First-principles data

According to r2SCAN+rVV10, ClF₃ adsorbed on TiN(111) with a full monolayer of O at the next N lattice sites and 1/3 ML H bonded to the O (coverage 1.08 per nm², reacted: split into Cl (on Ti), 2 × F (on Ti) and HF (with H from the surface, unbound), 3 Cl-F bonds opened) (remark: an idealized termination) has a Bader net charge of the original adsorbate of -2.54 e and an adsorption-induced work function change of 2.44 eV. According to HSE06, wurtzite-structure GaN with 41.7% of its cation sites occupied by La (cell and ions relaxed to zero stress, one Ga₂₈La₂₀N₄₈ SQS cell, single ferroelectric domain) (remark: not checked against measurements) has an e33 of 1.39 C/m², an e31 of -0.76 C/m², an e15 of -0.55 C/m² and an e31,f of -1.48 C/m². According to ωB97M-V/SMD//B3LYP-D4, Si-Ge bond breaking by HF(aq) in SiGe modeled as a SiH₂(OH)-Ge(SiH₃)₃ cluster (associative pathway, 3 additional explicit waters, etchant concentration 1 mol/L) (remark: this method missed its lab check; ωB97M-V's barriers for Ge and SiGe are far above those from measured etch rates) has a ΔG‡(25 °C, largest rise from reactants or any earlier minimum) of 53.2 kJ mol⁻¹, a log10(k_Eyring/s⁻¹) per bond at 25 °C with 1 mol/L etchant of 3.5 and a log10 of the dilute-limit bimolecular TST rate constant per bond in M⁻¹ s⁻¹ at 25 °C of 3.5. According to ωB97X-D3(BJ), the gas-phase reaction Rh(Me-amd)(CO) + NH₃ → RhH(Me-amd)(NH₂)(CO) (Me-amd: N,N'-dimethylacetamidinate) (remark: a species has a lower, rearranged form) has a q_Hirshfeld(Rh) in the product of 0.41 e. According to r2SCAN+rVV10, an N atom (in C10H31N5Ta; bonded to H, 2 C and Ta) of reacted Ta(NMe2)5 (turned into C10H31N5Ta (with H from the slab, on O)) on OH-terminated amorphous SiO₂ (4.1 OH nm⁻²) (areal coverage of 0.69 per square nanometer) (remark: one small patch, and a learned potential made the glass; the surface is metastable, as it has a lower form; other products may be lower) has a d(N–H) of 1.02 Å, a N-C bond length (min) of 1.47 Å, a d_max(N–C) of 1.48 Å, a d(N–Ta) of 2.47 Å and a z coordinate relative to the highest non-hydrogen atom of the slab without adsorbate of -0.5 Å. According to r2SCAN ΔSCF on r2SCAN+rVV10 geometries, a C atom (bonded to H and 2 C; one of 2 alike) of intact adsorbed benzotriazole on bare Si(100) p(2×2) surface with tilted dimers (areal coverage of 0.85 per square nanometer) (remark: its lab check passed, but had no case like this; less sure, as electrons probably drifted into a level that the hole pulls down) has a C 1s core ionization energy (relative to the vacuum level of the surface with no adsorbate, calibrated using one experimental peak) of 290.17 eV. According to r2SCAN, a Zn atom (bonded to 4 O; 3.13 Å from the defect) at interstitial H (charge -1; as a hydroxyl; nearest metals Zn at 2.3 Å, Zn at 2.4 Å, Ga at 2.5 Å, Zn at 2.5 Å and Zn at 2.6 Å) in amorphous Ga-Zn oxide (Ga:Zn = 1:5) (remark: such values missed their lab check; a learned potential made the glass; it may ionize in a larger cell; metals trap two of the electrons, and in HSE06 such forms are almost never as stable as charge +1; includes a lasting rearrangement of the glass) has a nuclear quadrupole coupling constant C_Q of ⁶⁷Zn of 18.7 MHz and an asymmetry parameter of the nuclear quadrupole interaction of 0.05. At the r2SCAN+rVV10 level, Ru adatom on a free-standing 1H-WS₂ monolayer with a nearest-neighbour S divacancy in the top layer (adsorption from the upper side, 79 sheet atoms per supercell) shows a HOMO energy relative to the vacuum level on the atom's side of -5.29 eV and a LUMO energy relative to the vacuum level on the atom's side of -4.41 eV.